Computed values

Crystal	Symmetry	System	Theory	Quadrupole coupling eQVzz/h of ²⁷Al [MHz]	Net spin on the atom (in its Voronoi cell) [electrons]
wurtzite AlN	P63mc	B on Al's site next to Sc on Al's site, charge +1, spin 1/2, about Cs symmetry, nucleus: Al with 4 N at 1.86 to 1.89 Å, 1.89 Å from the atom with the most spin, mean of 2 alike	PBEsol on HSE06 geometries	-4.03	0.002